Computed values

SCAN run on Zr2GaSb3 in P-4m2 finished: density of states N(E) averaged over approximately E_F ± 0.2 eV = 0.346 states/eV per atom
DFT-PBEsol run on orthorhombic ScHfZr2 in Cmmm finished: density of states N(E) averaged over approximately E_F ± 0.2 eV = 1.424 states/eV per atom, ⟨v_F⟩ = 3.596 10⁵ m/s, polycrystalline shear modulus in the Voigt-Reuss-Hill approximation = 39.60 GPa, modulus of elasticity (Hill average) = 103.4 GPa, intraband plasma frequency ω_p (isotropic average) = 5.186 eV, direction-averaged ρλ = 7.609 10⁻¹⁶ Ω m²
DFT-PBEsol run on tetragonal FePtAgNi5 in P4/mmm finished: density of states N(E) averaged over approximately E_F ± 0.2 eV = 1.120 states/eV per atom, spin polarisation in the vicinity of the Fermi level = -62.07 %, polycrystalline shear modulus in the Voigt-Reuss-Hill approximation = 81.17 GPa, modulus of elasticity (Hill average) = 215.9 GPa, C11 = 294.1 GPa, C12 = 166.8 GPa
DFT-PBEsol run on orthorhombic WMoIrCo in Pmmm, -1.2% biaxial strain in the (001) plane finished: density of states N(E) averaged over approximately E_F ± 0.2 eV = 0.590 states/eV per atom, ⟨v_F⟩ = 5.637 10⁵ m/s, energy relative to the unstrained structure = 7.081 meV/atom, mean biaxial stress (tension positive) = -6.790 GPa
SOGGA run on trigonal SrLaAg2P2 in P-3m1 finished: density of states N(E) averaged over approximately E_F ± 0.2 eV = 0.385 states/eV per atom
AM05 run on TaNb2Cr2Mo in Cmmm, -1.2% biaxial strain in the (010) plane finished: density of states N(E) averaged over approximately E_F ± 0.2 eV = 0.780 states/eV per atom
DFT (LDA) run on Hf2MoAg in Fm-3m finished: density of states N(E) averaged over approximately E_F ± 0.2 eV = 0.688 states/eV per atom, ⟨v_F⟩ = 4.401 10⁵ m/s, polycrystalline shear modulus in the Voigt-Reuss-Hill approximation = 59.33 GPa, modulus of elasticity (Hill average) = 159.4 GPa, C11 = 227.6 GPa, C12 = 141.3 GPa
r²SCAN+rVV10 run on monoclinic Ca2HfNbN4 in P2/m finished: density of states N(E) averaged over approximately E_F ± 0.2 eV = 0.213 states/eV per atom
DFT-HSE06 run on cubic W6GeSi in Pm-3 finished: density of states N(E) averaged over approximately E_F ± 0.2 eV = 0.329 states/eV per atom
SCAN run on orthorhombic Pt5Al3 in Cmmm finished: density of states N(E) averaged over approximately E_F ± 0.2 eV = 0.302 states/eV per atom
MVS run on tetragonal Lu4Ir2AgAuC2 in I4/mmm, +1.12% shear strain between [100] and [001] finished: density of states N(E) averaged over approximately E_F ± 0.2 eV = 0.238 states/eV per atom
MS-B86bl run on monoclinic Mo2TiSe6 in C2/m, on the lattice of Zr2TiSe6 finished: density of states N(E) averaged over approximately E_F ± 0.2 eV = 0.416 states/eV per atom
DFT-HSE06 run on hexagonal AlTiSiN in P63mc finished: density of states N(E) averaged over approximately E_F ± 0.2 eV = 0.459 states/eV per atom
DFT-PBEsol run on NiRhAl2 in I-4m2 finished: density of states N(E) averaged over approximately E_F ± 0.2 eV = 0.491 states/eV per atom, ⟨v_F⟩ = 4.651 10⁵ m/s, C11 = 214.8 GPa, C12 = 225.6 GPa, C13 = 122.6 GPa, C33 = 275.1 GPa
DFT-r2SCAN run on cubic TaNb6Ag in Pm-3 (remark: doubtful: the average over energy may be far from the value at the Fermi level itself, and can even change the other way) finished: density of states N(E) averaged over approximately E_F ± 0.2 eV = 1.308 states/eV per atom
DFT-HSE06 run on monoclinic SnSi4Ge2C in Pm, -1% biaxial strain in the (001) plane finished: density of states N(E) averaged over approximately E_F ± 0.2 eV = 0.071 states/eV per atom, energy relative to the unstrained structure = 2.387 meV/atom, mean biaxial stress (tension positive) = -1.855 GPa
AM05+SOC run on cubic Ta3Mo in Fm-3m finished: density of states N(E) averaged over approximately E_F ± 0.2 eV = 1.059 states/eV per atom, ⟨v_F⟩ = 5.996 10⁵ m/s
HSE06+D3(BJ) run on tetragonal MoSbBi in I4/mmm, +0.5% biaxial strain in the (001) plane finished: density of states N(E) averaged over approximately E_F ± 0.2 eV = 0.429 states/eV per atom
r²SCAN+D4 run on tetragonal Au3InSb2 in I4/mmm, +5.4% shear strain between [100] and [001] finished: density of states N(E) averaged over approximately E_F ± 0.2 eV = 0.395 states/eV per atom
DFT-PBEsol run on cubic Ba2SrCa in F-43m finished: density of states N(E) averaged over approximately E_F ± 0.2 eV = 1.558 states/eV per atom, polycrystalline shear modulus in the Voigt-Reuss-Hill approximation = 6.82 GPa, modulus of elasticity (Hill average) = 17.05 GPa, C11 = 14.62 GPa, C12 = 9.74 GPa, C44 = 13.14 GPa
DFT-PBEsol run on orthorhombic NbVPt8 in Cmmm finished: density of states N(E) averaged over approximately E_F ± 0.2 eV = 1.020 states/eV per atom, polycrystalline shear modulus in the Voigt-Reuss-Hill approximation = 100.1 GPa, modulus of elasticity (Hill average) = 267.7 GPa, ν_VRH = 0.337, speed of sound (longitudinal, polycrystalline) = 4.637 km s⁻¹, polycrystalline shear wave velocity = 2.301 km s⁻¹
DFT-HSE06 run on Y2CoPtB in P4/mmm, +3% biaxial strain in the (110) plane, other dimensions held finished: density of states N(E) averaged over approximately E_F ± 0.2 eV = 0.455 states/eV per atom, energy relative to the unstrained structure = 27.19 meV/atom, mean biaxial stress (tension positive) = 7.417 GPa
WC run on orthorhombic ScAgAlSn in Pmmm, on the lattice of ScAgGaSn finished: density of states N(E) averaged over approximately E_F ± 0.2 eV = 0.356 states/eV per atom, ⟨v_F⟩ = 7.082 10⁵ m/s
optB88-vdW run on orthorhombic PdSbAs in Pmn21 finished: density of states N(E) averaged over approximately E_F ± 0.2 eV = 0.442 states/eV per atom